DFT results

| crystal | space group | theory | remark | result |
|---|---|---|---|---|
| Ag1 Ni1 Y4 | F-43m | r²SCAN | - | ε2^inter(0.5 eV) 72; ε2^inter(0.75 eV) 42; ε2^inter(1 eV) 35; ε2^inter(1.25 eV) 32; ε2^inter(1.5 eV) 23; ε2^inter(2 eV) 22 |
| Mg5 Sc2 Zr1 | Amm2 | r²SCAN | metallic, and in good metals electrons carry most of the heat | bulk/shear modulus ratio 1.67; longitudinal wave speed cL 5.86 km/s; shear sound velocity 3.38 km/s; Debye-averaged speed of sound 3.76 km/s; TD 396 K; κL,min 0.88 W/m·K |
| MgSO3 | P21/c | r²SCAN | - | electron m* at 3° relative to the a axis 2.4 m0; b-axis electron effective mass 5.3 m0; electron effective mass in a direction tilted 3 degrees from the perpendicular to the ab plane 12 m0 |
| GaAlVF6 | P312 | r²SCAN+U | - | shortest Al–F distance 1.82 Å; shortest V–F distance 2.09 Å; shortest Ga–F distance 2.62 Å |
| Sr3Au4Zn2 | C2/m | r²SCAN | - | bulk elastic modulus 56 GPa |
| Li2 O2 | P-62m | r²SCAN shifted to the HSE06 gap | - | static refractive index n(0) 1.63; high-frequency dielectric constant ε∞ 2.65; optical constant n at 589 nm 1.64; optical birefringence (λ → ∞) 0.347; Δn at 589 nm 0.363; Abbe number 64 |
| C4 Co1 Y3 | Immm | r²SCAN | - | cell volume per atom 14 Å^3/atom |
| Ba1 Ga1 Ni1 | C2/m | r²SCAN+rVV10 | - | Ba 5p PDOS per atom integrated over occupied states 5.9; DOS-weighted average of E − EF over occupied Ba 5p states -13.98 eV; Ni 3d PDOS per atom integrated over occupied states 9.0; DOS-weighted average of E − EF over occupied Ni 3d states -1.72 eV; Ga 4s PDOS per atom integrated over occupied states 1.4; DOS-weighted average of E − EF over occupied Ga 4s states -6.27 eV |